Simulation summary

* amorphous InGaZnO4 (cooled at 270 K/ps), In atom (bonded to 6 O at 2.12 to 2.35 Å), defect-free, quenched sample 3: r2SCAN meta-GGA (remark: such values missed their lab check, which had only other elements; a learned potential made the glass; the sign means little, as η is near 1) C_Q(¹¹⁵In) 158 MHz, electric field gradient asymmetry parameter 0.94